Computed values

Q: What does a mean-field microkinetic model on RPBE//rev-vdW-DF2 (worse than guessing on published processes) give for thermal ALD of Mo on Mo(321) using CpMo(CO)2(η3-C3H5) followed by NH3 (doses: 10 Pa for 2 s then 100 Pa for 10 s, with 5 s purges) (remark: this model missed its lab check; every site acts as a step edge in the model; the precursor already loosens a ligand as it lands; the model has no sink for the precursor's carbon, so any that stays limits growth; saturation is unsure, as dense layers rebuild the surface; no growth of Mo, with solid Mo2C favoured; that may be false, as this functional puts deposition too far uphill)?
A: The net Mo growth per cycle (100 °C) is 0.00 atoms/nm².